At the r²SCAN level, K₂TeS₂ (space group Cmc2₁, no. 36) shows a ρ of 3.04 g/cm³ and an E_coh of 2.94 eV/atom. According to r²SCAN, AcAlS₃ (space group P6₃/mmc, no. 194) has a ρ of 5.55 g/cm³, an energy above the convex hull of competing phases of 149 meV per atom and an E_coh of 4.99 eV/atom. According to r2SCAN+rVV10, NdIr₄B₄ (space group P4₂/n, no. 86) has a ρ of 13.74 g/cm³, an energy above the convex hull of competing phases of -33 meV per atom and a DOS at the Fermi level of 0.25 per eV per atom. At the r2SCAN+rVV10 level, TiOF (titanium(III) oxyfluoride) (space group P4/mmm, no. 123) shows a ρ of 4.32 g/cm³, an energy above the convex hull of competing phases of 3 meV per atom, an E_coh of 6.31 eV/atom and a DOS at the Fermi level of 0.38 per eV per atom. As measured, TiOF (rutile, P42/mnm) has a density of 4.22 g/cm³ (X-ray density, X-ray cell). At the r²SCAN level, LiSi2N3 (space group Cmc21) shows a ρ of 3.00 g/cm³ and an E_coh of 5.54 eV/atom. According to r2SCAN+rVV10, Ba₂HgO₃ (space group P6̄m2, no. 187) has a ρ of 6.54 g/cm³, an energy above the convex hull of competing phases of 58 meV per atom and an E_coh of 4.37 eV/atom. According to r²SCAN, LiAsTe2 (space group Cc) has a ρ of 5.02 g/cm³, an energy above the convex hull of competing phases of 24 meV per atom and an E_coh of 2.67 eV/atom. According to r2SCAN+rVV10, HgNbS₂ (space group Pmc2₁, no. 26) has a ρ of 6.93 g/cm³, an E_coh of 4.36 eV/atom and a DOS at the Fermi level of 0.499 per eV per atom. According to r²SCAN, CaZnAs₄ (space group I4₁/a, no. 88) has a ρ of 4.58 g/cm³, an energy above the convex hull of competing phases of 170 meV per atom and an E_coh of 2.90 eV/atom. At the r²SCAN level, K₄Ta₄Si₃O₁₈ (space group P4̄3m, no. 215) shows a ρ of 5.23 g/cm³, an energy above the convex hull of competing phases of 96 meV per atom and an E_coh of 6.35 eV/atom. At the r2SCAN+rVV10 level, Lu₃Al₂ (space group P4/mbm, no. 127) shows a ρ of 8.10 g/cm³, an energy above the convex hull of competing phases of 37 meV per atom, an E_coh of 4.59 eV/atom and a DOS at the Fermi level of 0.65 per eV per atom. At the r2SCAN+rVV10 level, RbGeBr₃ (rubidium germanium tribromide) (space group R3m, no. 160) shows a ρ of 3.93 g/cm³, an energy above the convex hull of competing phases of 20 meV per atom and an E_coh of 3.04 eV/atom. At the r²SCAN level, LuPdIn (space group P6̄2m, no. 189) shows a ρ of 10.58 g/cm³, an energy above the convex hull of competing phases of -29 meV per atom, an E_coh of 4.47 eV/atom and a DOS at the Fermi level of 0.70 per eV per atom. At the r2SCAN+rVV10 level, Ga₂Al₂SbAs₃ (space group Fmm2, no. 42) shows a ρ of 4.66 g/cm³, an energy above the convex hull of competing phases of 42 meV per atom and an E_coh of 3.62 eV/atom. At the GGA-PBEsol level, ScNbB4 (space group P6/mmm) shows a ρ of 5.37 g/cm³ and a DOS at the Fermi level of 0.16 per eV per atom. At the r²SCAN level, KLi2BN2 (space group I4/mmm) shows a ρ of 2.16 g/cm³ and an energy above the convex hull of competing phases of -48 meV per atom. At the r2SCAN+rVV10 level, TcF7 (space group Aea2) shows a ρ of 3.65 g/cm³ and an E_coh of 3.57 eV/atom. At the r²SCAN level, Li₃IrAl₂ (space group R3m, no. 160) shows a ρ of 4.62 g/cm³, an energy above the convex hull of competing phases of 57 meV per atom, an E_coh of 3.64 eV/atom and a DOS at the Fermi level of 0.28 per eV per atom. According to GGA-PBE, Pt₂NiGe (space group I4/mcm, no. 140) has a ρ of 15.09 g/cm³, an energy above the convex hull of competing phases of 35 meV per atom, an E_coh of 5.19 eV/atom and a DOS at the Fermi level of 0.29 per eV per atom. According to r²SCAN, ZrCu₄In (space group F4̄3m, no. 216) has a ρ of 8.75 g/cm³, an E_coh of 4.10 eV/atom and a DOS at the Fermi level of 0.529 per eV per atom. According to r2SCAN+rVV10, Sc₂Zr₂C₃ (space group Cmmm, no. 65) has a ρ of 4.95 g/cm³, an E_coh of 7.04 eV/atom and a DOS at the Fermi level of 0.356 per eV per atom. At the r2SCAN+rVV10 level, Sr₃Nb₂O₇ (space group I4/mmm, no. 139) shows a ρ of 5.59 g/cm³, an energy above the convex hull of competing phases of 8 meV per atom, an E_coh of 6.41 eV/atom and a DOS at the Fermi level of 0.21 per eV per atom. At the DFT-LDA level, Rb₂KSiHS₃ (space group Cm, no. 8) shows a ρ of 2.87 g/cm³. According to r²SCAN, Zn₂SnGeAs₄ (space group I4̄, no. 82) has a ρ of 5.40 g/cm³ and an energy above the convex hull of competing phases of 6 meV per atom. According to GGA-PBE, MgAuSb (space group P6₃/mmc, no. 194) has a ρ of 8.70 g/cm³, an energy above the convex hull of competing phases of 257 meV per atom, an E_coh of 2.59 eV/atom and a DOS at the Fermi level of 0.45 per eV per atom. According to r2SCAN+rVV10, LiGaCl₄ (lithium tetrachlorogallate) (space group I4̄, no. 82) has a ρ of 2.43 g/cm³, an energy above the convex hull of competing phases of 7 meV per atom and an E_coh of 3.31 eV/atom. According to r2SCAN+rVV10, KCaI₃ (potassium calcium triiodide) (space group R3c, no. 161) has a ρ of 3.57 g/cm³ and an E_coh of 3.26 eV/atom. When KCaI3 (Cmcm) is measured, the density is 3.81 g/cm³. According to r2SCAN+rVV10, Cs₂NiBi₂ (space group Cmcm, no. 63) has a ρ of 6.49 g/cm³, an energy above the convex hull of competing phases of 97 meV per atom and an E_coh of 2.65 eV/atom. At the r²SCAN level, NiTh₂N₃ (space group Immm, no. 71) shows a ρ of 10.98 g/cm³, an E_coh of 6.59 eV/atom and a DOS at the Fermi level of 0.23 per eV per atom. According to r²SCAN, CaAgAs (space group Pnma, no. 62) has a ρ of 5.75 g/cm³, an energy above the convex hull of competing phases of 14 meV per atom and an E_coh of 3.50 eV/atom. According to r²SCAN, KNaPb2O3 (space group P2221) has a ρ of 6.45 g/cm³ and an E_coh of 3.69 eV/atom. According to r²SCAN, Mg₂SnGeP₄ (space group I4̄2m, no. 121) has a ρ of 3.23 g/cm³, an energy above the convex hull of competing phases of 41 meV per atom and an E_coh of 3.38 eV/atom.